Simulation summary

PdNiSi2 (P4mm) | PBE (remark: doubtful: it includes the strain energy of another functional's geometry) | formation energy from the elements: -0.40 eV/atom
ordered Ga0.625Al0.375N (P3m1) | PET-MAD-S 1.6 (machine-learned potential) | volume per atom: 11.0 Å³ per atom
ordered GeS0.25Te0.75 (Pm), biaxially strained by +2.25% in the (001) plane, cell otherwise fixed | PBE | calculated energy gap: 0.44 eV
Sn4GeSi7 (Cm), uniaxially strained by +2% along [010] | PBEsol | near-Fermi-level density of states (DOS, window half-width ≈ 0.4 eV): 0.141 states/eV per atom | energy difference ΔE with respect to the unstrained lattice: 2.030 meV atom⁻¹ | uniaxial stress (+ tensile, − compressive): 1.497 GPa
intermetallic TiZn3 (Pm-3m), at the lattice parameters of VZn3 | WC | elastic constant C44: 117.8 GPa | ν (Hill average): 0.318 | polycrystalline longitudinal sound velocity: 5.809 km s⁻¹ | polycrystalline transverse sound velocity: 3.002 km s⁻¹ | Debye temperature from elastic wave velocities: 422.0 K
lithium cobalt titanium oxide Li2CoTiO4 (P1), chemically ordered, P1 | PBE (remark: not the ground state; doubtful) | magnetic moment: 0.38 μ_B/atom
NaLaZr2O6 (I-42m) | PBEsol | calculated energy gap: 3.54 eV
W3MoS2Se6 (Pm), uniaxially strained by +3% along [010], zero transverse strain | HSE06@PBE | calculated minimum direct band gap: 1.748 eV
Ga2AlP2As (P3m1) | MACE-MPA-0 (machine-learned potential) | bulk modulus: 82 GPa
VSnPtSe6 (P3m1), +1% biaxial strain in the (0001) plane | rev-vdW-DF2 | magnetic moment: 0.14 μ_B/atom
indium aluminum arsenide InAl2As3 (P3m1) | PBEsol | calculated minimum direct band gap: 0.578 eV
L10 FePd | r2SCAN | magnetic moment: 1.71 μ_B/atom [measured: FePd (disordered fcc, Fm-3m): saturation moment per atom = 1.5 μB (298 K, atomically disordered)]